Computed values

## In2LiRu in Fm-3m, (111)-oriented surface
PBEsol results
work function: 3.5 eV